{"compound": "rhombohedral Ga6AsP5", "space_group": "R3", "method": "HSE06", "calculated electronic band gap [eV]": 2.05}
{"compound": "delafossite CuGaO2", "space_group": "R-3m", "system": "+1.5% uniaxial strain along [11-20]", "method": "GLLB-SC", "me* [m_e]": 0.44}
{"compound": "tetragonal Al4As3Sb", "space_group": "P-4m2", "method": "PBEsol", "lowest ω_opt(Γ) (< 0 if imaginary) [1/cm]": 62.14}
{"compound": "ludlockite PbFe4As10O22", "system": "+1% biaxial strain in the (001) plane, other dimensions held", "method": "HISS", "remark": "not the ground state", "net spin moment [μB per atom]": 0.54}
{"compound": "monoclinic sodium nickel oxide", "space_group": "P2/c", "system": "on the lattice of NaMnO2", "method": "PBEsol", "net spin moment [μB per atom]": 0.00}
{"compound": "monoclinic Li4Pb2S5O", "space_group": "Cm", "method": "mBJ", "calculated electronic band gap [eV]": 1.19}
{"compound": "hexagonal LuFeSi", "space_group": "P-62m", "method": "PET-OMat-S (machine-learned potential)", "GH [GPa]": 58.09, "Young's modulus E in the Hill approximation [GPa]": 148.9, "relative energy E_rel (reference: Pnma structure) [meV per atom]": 72.17, "Hill-averaged Poisson ratio": 0.281, "isotropic aggregate VP [km s⁻¹]": 4.714, "speed of sound (shear waves, polycrystal) [km s⁻¹]": 2.600}
{"compound": "La3B2C2O2", "space_group": "C2/m", "method": "TM", "DOS near EF (about ±0.2 eV) [states/eV per atom]": 0.276}